Computed values

Within r2SCAN+rVV10, Bi2LaCs3S6 (space group C2/m, No. 12) is found to have a hole effective mass at 8° from the a axis of 1.1 m₀, a hole mass along the b-axis of 1.3 m₀ and a hole effective mass m_h* at 8° from the (001) normal of 7.6 m₀.
CdKCsF4 (space group I4mm, No. 107) was studied in r²SCAN, where its ab-plane hole mass equals 2.0 m₀.
Within r2SCAN+rVV10, Cs6AlAs3 (space group P21/m) is found to have a hole mass 3° off the c-axis of 1.3 m₀, a hole mass along the b-axis of 1.9 m₀ and a hole effective mass at 3° from the a* axis of 2.7 m₀.
Within r²SCAN, Hf3O3N2 (space group Cm, No. 8) is found to have a hole mass along the b-axis of 0.69 m₀ and an effective mass of holes at an angle of 18° to [10−1] of 1.7 m₀.
Within r2SCAN+rVV10, K2CuAsCl6 (space group C2) is found to have a hole mass 13° off the c-axis of 0.87 m₀, a hole mass along the b-axis of 1.4 m₀ and a hole effective mass at 13° from the a* axis of 1.9 m₀.
Within r2SCAN+U, MnTaNbO6 (space group P42nm) is found to have an ab-plane hole mass of 3.9 m₀ and a hole effective mass along c of 4.6 m₀.
Within r2SCAN+rVV10, C18H24N2O10S2 (space group P-1, No. 2) is found to have an effective mass of holes at an angle of 7° to [101] of 6.0 m₀, an effective mass of holes at 6° to the b-axis of 13 m₀ and a hole effective mass at 24° from the a* axis of 39 m₀.
PdCdCsF6 (space group Imma, No. 74) was studied in r²SCAN, where its hole mass along the b-axis equals 0.21 m₀, its hole effective mass along c equals 5.8 m₀ and its hole effective mass along [100] equals 13 m₀.
Rb3GdF6 (space group C2) was studied in r²SCAN, where its hole effective mass along c equals 23 m₀ and its hole mass along the b-axis equals 24 m₀.
Within r2SCAN+U, ULiNaBr6 (space group P-31c, No. 163) is found to have an ab-plane hole mass of 8.9 m₀ and a hole effective mass along c of 21 m₀.
Within r2SCAN+rVV10, Sc2Ag3YTe6 (space group C2/m, No. 12) is found to have a hole effective mass at 5° from the a axis of 0.19 m₀, a hole mass along the b-axis of 0.23 m₀ and a hole effective mass m_h* at 5° from the (001) normal of 0.78 m₀.
C5H8ClN3 (space group C2/m) was studied in r2SCAN+rVV10, where its hole effective mass at 3° from the a axis equals 6.4 m₀, its hole mass along the b-axis equals 8.3 m₀ and its hole effective mass m_h* at 3° from the (001) normal equals 20 m₀.
Pu3InK4O12 (space group I4/mmm, No. 139) was studied in r²SCAN, where its ab-plane hole mass equals 11 m₀ and its hole effective mass along c equals 1.9 m₀.
Within r2SCAN+rVV10, SnAg3Cl7 (space group Cm, No. 8) is found to have a hole mass along the b-axis of 1.6 m₀, a hole mass 19° off the c-axis of 6.5 m₀ and a hole effective mass at 19° from the a* axis of 13 m₀.
Within r²SCAN, Rb2TiCl2F4 (space group C2/m) is found to have a hole mass along the b-axis of 3.1 m₀ and a hole effective mass at 11° from the a axis of 22 m₀.
AgGaMo2O8 (space group P-3m1) was studied in r²SCAN, where its hole effective mass along c equals 9.8 m₀.